First-principles data

[DFT-PBEsol] PdNi₃ (Pmmm), (1 1 0) slab, d_slab = 8.3 Å: magnetic moment = 0.62 μB per atom
[AM05] Co3Ru (Pm-3m): magnetic moment = 0.74 μB per atom
[DFT-r2SCAN] Heusler MnRh₂Sn (Fm3̄m), (1 1 0) slab, d_slab = 4.4 Å: magnetic moment = 1.19 μB per atom
[DFT-PBEsol] RhCo (P-6m2), (11-20) surface, 6.6 Å film: magnetic moment = 1.37 μB per atom
[DFT-PBEsol] full-Heusler Co₂FeAl, (1 1 0) slab, d_slab = 8.0 Å: magnetic moment = 1.18 μB per atom
[DFT-HSE06] MnCrAl₂O₄Cl₄ (Fmm2), free-standing 2D crystal, 1-layer: magnetic moment = 0.58 μB per atom
[DFT-r2SCAN] TaMoIr2Si2 (Pmc21): magnetic moment = 0.13 μB per atom
[DFT-PBEsol] TiN (P-6m2): magnetic moment = 0.21 μB per atom
[DFT-PBEsol] FeNiCu (P3m1), (11-20) surface, 5.0 Å film: magnetic moment = 1.13 μB per atom
[DFT (LDA)] KCrF3 (C2/m): magnetic moment = 0.80 μB per atom
[DFT-PBEsol] FePb₂TaO₆ (Fm3̄m): magnetic moment = 0.50 μB per atom
[DFT-PBEsol] FeCo, slab cut parallel to the (110) plane, ~8 Å thick, outermost Co replaced by Ni: magnetic moment = 2.07 μB per atom
[DFT (LDA)] CsCl-type iron monoaluminide, (1 1 0) slab, d_slab = 10.2 Å: magnetic moment = 0.60 μB per atom
[DFT (LDA)] TiCo3N (Pm-3m): magnetic moment = 0.37 μB per atom
[DFT (LDA)] NaFeO₂ (sodium ferrite) (R3̄m), (112̄0) slab, d_slab = 8.6 Å: magnetic moment = 0.42 μB per atom
[WC] hcp nickel, (0001) slab, d_slab = 16.3 Å: magnetic moment = 0.64 μB per atom
[PW91] GeCrTe₃, free-standing 2D crystal: magnetic moment = 0.60 μB per atom
[DFT-PBEsol] CoNiAl (P3m1), (112̄0) slab, d_slab = 5.2 Å: magnetic moment = 0.48 μB per atom
[DFT-PBEsol] CoPd (R3̄m), (112̄0) slab, d_slab = 6.6 Å: magnetic moment = 1.11 μB per atom
[DFT-PBE] L12 MnPt₃ (Pm3̄m), (1 1 1) slab, d_slab = 9.1 Å: magnetic moment = 1.12 μB per atom
[LDA+U] ordered NiHf₀.₅Ti₀.₅O₃ (R3): magnetic moment = 0.40 μB per atom
[DFT-HSE06] ordered Hf₀.₅Ti₀.₅VO₄ (P1): magnetic moment = 0.17 μB per atom
[DFT-PBEsol] PdNi (R3̄m), (101̄0) slab, d_slab = 6.1 Å: magnetic moment = 0.55 μB per atom
[DFT-PBE] L12 Pd₃Fe (Pm3̄m), (1 1 1) slab, d_slab = 4.5 Å: magnetic moment = 1.05 μB per atom
[DFT-PBEsol] AgCrSeTe (R3m): magnetic moment = 0.75 μB per atom
[DFT-PBEsol] NiAs, (11-20) film, about 7 Å thick, with Fe for the outermost Ni: magnetic moment = 0.33 μB per atom
[WC] Mn3Ge (Pm-3m): magnetic moment = 1.27 μB per atom; vs measured: Mn3Ge (D0_22, I4/mmm): saturation moment per atom 0.23 μB (298 K, composition Mn3.4Ge)
[DFT-PBE] Mn₂AlSb (P2₁), (0 0 1) slab, d_slab = 14.8 Å: magnetic moment = 1.26 μB per atom
[DFT-r2SCAN] NiFe2Co (P-6m2): magnetic moment = 1.98 μB per atom
[DFT (LDA)] Li₂ReCl₆ (R3̄), free-standing 2D crystal, 1-layer: magnetic moment = 0.33 μB per atom
[DFT-PBEsol] L11 NiCu, (101̄0) slab, d_slab = 5.7 Å (remark: doubtful): magnetic moment = 0.22 μB per atom
[DFT-PBEsol] fcc cobalt metal, (0 0 1) slab, d_slab = 3.5 Å: magnetic moment = 1.78 μB per atom